Simulation summary

Task: estimate the r2SCAN+rVV10 result for Ag₃Na₂Cl₈ in C2/m, No. 12.
Answer: N_4d(E_F) of Ag in states/(eV·Ag atom) 0.69 and N_3p(E_F) of Cl in states/(eV·Cl atom) 0.49

Q: What does DFT (r2SCAN) give for BeW₂B in Amm2, No. 38?
A: The N_5d(E_F) of W in states/(eV·W atom) is 0.64 and the N_2p(E_F) of B in states/(eV·B atom) is 0.095.

Task: estimate the DFT (r2SCAN) result for Sc3GaCN in P-3m1.
Answer: N_3d(E_F) of Sc in states/(eV·Sc atom) 0.41, N_4s(E_F) of Ga in states/(eV·Ga atom) 0.078, N_4p(E_F) of Ga in states/(eV·Ga atom) 0.56, N_2p(E_F) of C in states/(eV·C atom) 0.64 and N_2p(E_F) of N in states/(eV·N atom) 0.028

Task: estimate the DFT (r2SCAN) result for HfAg2Zn3 in P4/mmm.
Answer: N_5d(E_F) of Hf in states/(eV·Hf atom) 1.08, N_4d(E_F) of Ag in states/(eV·Ag atom) 0.036 and N_3d(E_F) of Zn in states/(eV·Zn atom) 0.010

Task: estimate the DFT (r2SCAN) result for SnIrLa in P6̄2m, No. 189.
Answer: N_5d(E_F) of La in states/(eV·La atom) 0.74, N_4f(E_F) of La in states/(eV·La atom) 0.10, N_5d(E_F) of Ir in states/(eV·Ir atom) 0.49, N_5s(E_F) of Sn in states/(eV·Sn atom) 0.028 and N_5p(E_F) of Sn in states/(eV·Sn atom) 0.56

Task: estimate the DFT (r2SCAN) result for In₃Pt₂ in P3̄m1, No. 164.
Answer: N_5d(E_F) of Pt in states/(eV·Pt atom) 0.14, N_5s(E_F) of In in states/(eV·In atom) 0.045 and N_5p(E_F) of In in states/(eV·In atom) 0.17

Q: What does DFT (r2SCAN) give for body-centered cubic Ra?
A: The N_6d(E_F) of Ra in states/(eV·Ra atom) is 0.91.

Task: estimate the DFT (r2SCAN) result for Y2Au5Si3 in Cmc21.
Answer: N_4d(E_F) of Y in states/(eV·Y atom) 0.37, N_5d(E_F) of Au in states/(eV·Au atom) 0.072 and N_3p(E_F) of Si in states/(eV·Si atom) 0.25

Q: What does DFT (r2SCAN) give for FeHfMgSc in P4mm, No. 99?
A: The N_3d(E_F) of Sc in states/(eV·Sc atom) is 0.52, the N_5d(E_F) of Hf in states/(eV·Hf atom) is 0.47 and the N_3d(E_F) of Fe in states/(eV·Fe atom) is 0.27.

Task: estimate the DFT (r2SCAN) result for SnHf₄Ge in P4/mcc, No. 124.
Answer: N_5d(E_F) of Hf in states/(eV·Hf atom) 0.46, N_5s(E_F) of Sn in states/(eV·Sn atom) 0.011, N_5p(E_F) of Sn in states/(eV·Sn atom) 0.088, N_4s(E_F) of Ge in states/(eV·Ge atom) 0.006 and N_4p(E_F) of Ge in states/(eV·Ge atom) 0.076

Task: estimate the DFT (r2SCAN) result for bcc Fe in Im3̄m, No. 229.
Answer: N_3d(E_F) of Fe in states/(eV·Fe atom) 0.65

Task: estimate the DFT (r2SCAN) result for Sr2LaY in P4mm.
Answer: N_4d(E_F) of Sr in states/(eV·Sr atom) 0.42, N_5d(E_F) of La in states/(eV·La atom) 1.01, N_4f(E_F) of La in states/(eV·La atom) 0.049 and N_4d(E_F) of Y in states/(eV·Y atom) 0.60